Computed values

compound; case; theory; remark; result
two-HF pathway for Si–N cleavage of the silicon nitride model cluster Si(NH2)3-NHSiH3 in water; extra explicit H2O: 3, etchant: 1 mol/L, preassociated, mechanism: associative; ωB97M-V/SMD//B3LYP-D4; "this method missed its lab check; in ωB97M-V/SMD it lies below a neighboring minimum, so is no barrier from that side"; G(TS4) − G(separated reactants) for H transfer at 25 °C -62.5 kJ mol⁻¹
aqueous Ge-O scission with HF2⁻ as the etching species (Ge(OH)2F-OGe(OH)3 cluster for GeO2); explicit solvation by 3 further H2O, 1 mol dm⁻³ etchant, by an associative mechanism; LC-ωPBE-D3(BJ)/SMD//B3LYP-D4; this method missed its lab check; "ΔG_TS4 relative to the sum of the isolated reactants (Ge-O scission, T = 25 °C) 4.5 kJ mol⁻¹; product-complex free energy at 25 °C, referenced to the free reactants -21.0 kJ mol⁻¹"